compound	system	theory	remark	isotropic ⁶⁹Ga hyperfine coupling [MHz]	principal ⁶⁹Ga hyperfine value (smallest in size) [MHz]	principal ⁶⁹Ga hyperfine value (middle in size) [MHz]	principal ⁶⁹Ga hyperfine value (largest in size) [MHz]
low-density a-InGaZnO4 model with ρ = 5.24 g·cm⁻³	Ga atom (neighbours O at 1.79, 1.82 and 1.85 Å; H at 1.84 Å; nearest metal Ga at 3.29 Å; 1.83 Å from the defect) at an O vacancy holding one H (charge 0; as H on metal; the missing O was bonded to 2 Ga and 1 Zn; nearest metals Ga at 1.8 Å, Ga at 1.8 Å, In at 3.0 Å, Zn at 3.1 Å and Zn at 4.0 Å)	HSE06 on r2SCAN geometries	not checked against measurements; a learned potential made the glass; this method's Ga and In couplings were 30 to 70% too small in two measured radicals; the isotropic part lacks core polarization; this form is never the stable one in HSE06	-12.8	-4.2	-16.9	-17.4
amorphous Ga-Zn oxide (Ga:Zn = 5:1)	Ga atom (neighbours O at 1.87, 1.88 and 1.91 Å; nearest metal Zn at 2.96 Å; 1.92 Å from the defect) with the most spin in its sphere at an O vacancy holding one H (charge 0; as H on metal; the missing O was bonded to 2 Ga and 2 Zn; nearest metals Zn at 1.8 Å, Ga at 1.9 Å, Ga at 2.0 Å, Zn at 2.2 Å and Ga at 3.3 Å)	HSE06 on r2SCAN geometries	not checked against measurements; a learned potential made the glass; it may ionize in a larger cell; this method's Ga and In couplings were 30 to 70% too small in two measured radicals; the isotropic part lacks core polarization; this form is never the stable one in HSE06	3997	3924	3925	4142